DFT results

SnS (tin(II) sulfide) in Pm-3m, #221; r2SCAN; calculated density 5.647 g/cm³; average nearest-neighbor distance 3.065 Å; cell parameter a 3.539 Å; avg. NN distance at the S site (8 neighbors) 3.065 Å [measured: SnS (orthorhombic, Pnma): density = 5.22 g/cm³ (298 K)]
B2 CuTi in Pm-3m, #221; PBEsol; calculated density 6.577 g/cm³; average nearest-neighbor distance 2.634 Å; cell parameter a 3.041 Å; avg. NN distance at the Ti site (8 neighbors) 2.634 Å [measured: CuTi (amorphous): density = 6.25 g/cm³]
MnNi2 in C2/m, #12; PBEsol; calculated density 8.661 g/cm³; average nearest-neighbor distance 2.444 Å; cell parameter a 8.058 Å; cell parameter along the b axis 3.498 Å; lattice parameter c 4.986 Å; β (conventional cell) 109.9 °
MoWGe4 in F222; r2SCAN; calculated density 10.43 g/cm³; average nearest-neighbor distance 2.635 Å; cell parameter a 4.784 Å; cell parameter along the b axis 8.442 Å; lattice parameter c 8.991 Å; avg. NN distance at the W site (10 neighbors) 2.733 Å
SnCd7Se4Te4 in Pm; r²SCAN+rVV10; calculated density 6.989 g/cm³; average nearest-neighbor distance 2.859 Å; cell parameter a 8.345 Å; cell parameter along the b axis 4.174 Å; lattice parameter c 12.52 Å; β (conventional cell) 109.4 °
Au4CoSn2S7 in C2, #5; HSE06 (remark: not the ground state); calculated density 5.901 g/cm³; average nearest-neighbor distance 2.329 Å; cell parameter a 14.18 Å; cell parameter along the b axis 6.280 Å; lattice parameter c 8.271 Å; β (conventional cell) 91.17 °
ZrPt6Ag in Cmmm, Cmmm order; r2SCAN; calculated density 17.75 g/cm³; average nearest-neighbor distance 2.804 Å; cell parameter a 5.666 Å; cell parameter along the b axis 16.96 Å; lattice parameter c 7.997 Å
Sr2YFeO6 in Fm-3m, #225; r2SCAN; calculated density 5.310 g/cm³; average nearest-neighbor distance 2.080 Å; cell parameter a 8.043 Å; avg. NN distance at the Y site (6 neighbors) 2.175 Å
Sn2GeN in P63/mmc, #194; r2SCAN; calculated density 7.169 g/cm³; average nearest-neighbor distance 2.599 Å; cell parameter a 3.276 Å; lattice parameter c 16.16 Å; avg. NN distance at the Sn site (3 neighbors) 2.406 Å
Ag2SnP2 in P-3m1, #164; r2SCAN; calculated density 6.716 g/cm³; average nearest-neighbor distance 2.641 Å; cell parameter a 3.983 Å; lattice parameter c 7.133 Å; avg. NN distance at the Ag site (7 neighbors) 2.710 Å
Zr2S in P63/mmc; r2SCAN; calculated density 5.809 g/cm³; average nearest-neighbor distance 2.653 Å; cell parameter a 3.446 Å; lattice parameter c 11.92 Å; avg. NN distance at the Zr site (3 neighbors) 2.653 Å
YHO2 in P21/m; PBEsol; calculated density 4.683 g/cm³; average nearest-neighbor distance 1.613 Å; cell parameter a 4.276 Å; cell parameter along the b axis 3.609 Å; lattice parameter c 5.923 Å; β (conventional cell) 108.9 °
HNiO2 in Pmn21; r²SCAN+rVV10; calculated density 4.741 g/cm³; average nearest-neighbor distance 1.428 Å; cell parameter a 2.773 Å; cell parameter along the b axis 5.713 Å; lattice parameter c 4.055 Å; mean distance between the O site and its first-shell neighbors 1.765 Å [measured: HNiO2 (β): density = 4.62 g/cm³ (powder, X-ray diffraction)]
Sn3VS3Se5 in P3m1, #156; rev-vdW-DF2; calculated density 5.504 g/cm³; average nearest-neighbor distance 2.681 Å; cell parameter a 3.678 Å; lattice parameter c 23.13 Å; avg. NN distance at the Sn site (6 neighbors) 2.753 Å
LiY2RuO6 in P21/c; r2SCAN; calculated density 5.632 g/cm³; average nearest-neighbor distance 2.019 Å; cell parameter a 5.262 Å; cell parameter along the b axis 5.679 Å; lattice parameter c 9.121 Å; β (conventional cell) 124.3 °
BaAgCrTe3 in P21/m, #11, ferromagnetic (010) planes stacked antiferromagnetically; r2SCAN; calculated density 6.377 g/cm³; average nearest-neighbor distance 2.909 Å
CdGeCl4 in C2/m, #12; rev-vdW-DF2; calculated density 3.581 g/cm³; average nearest-neighbor distance 2.666 Å; cell parameter a 13.42 Å; cell parameter along the b axis 3.871 Å; lattice parameter c 6.745 Å; β (conventional cell) 120.1 °
Sb2Al2NAs3 in P-4m2; r2SCAN; calculated density 4.702 g/cm³; average nearest-neighbor distance 2.393 Å; cell parameter a 4.127 Å; lattice parameter c 11.12 Å; avg. NN distance at the Sb site (2 neighbors) 2.255 Å
MgPt2Si2 in Cmcm; r2SCAN; calculated density 9.521 g/cm³; average nearest-neighbor distance 2.509 Å; cell parameter a 6.861 Å; cell parameter along the b axis 5.454 Å; lattice parameter c 8.775 Å; avg. NN distance at the Pt site (4 neighbors) 2.444 Å
C4Se6 in P21/c; rVV10; calculated density 3.895 g/cm³; average nearest-neighbor distance 1.765 Å; cell parameter a 6.352 Å; cell parameter along the b axis 6.711 Å; lattice parameter c 10.80 Å; β (conventional cell) 104.8 °
Pb2CdHgSe4 in I-42m; PBEsol; calculated density 6.484 g/cm³; average nearest-neighbor distance 2.723 Å; cell parameter a 6.366 Å; lattice parameter c 13.19 Å; avg. NN distance at the Pb site (4 neighbors) 2.923 Å
CGa4F6O in R3m, #160, at 1 gigapascals; HSE06+D3; calculated density 3.312 g/cm³; average nearest-neighbor distance 1.700 Å; mean distance between the F site and its first-shell neighbors 1.787 Å
CdZn2O3 in I-4m2, #119; r2SCAN; calculated density 6.079 g/cm³; average nearest-neighbor distance 2.019 Å; cell parameter a 3.326 Å; lattice parameter c 14.38 Å; avg. NN distance at the Cd site (4 neighbors) 2.195 Å
Y6WS12 in R-3, #148; r2SCAN; calculated density 4.131 g/cm³; average nearest-neighbor distance 2.552 Å; cell parameter a 11.70 Å; lattice parameter c 11.21 Å; mean distance between the S site and its first-shell neighbors 2.654 Å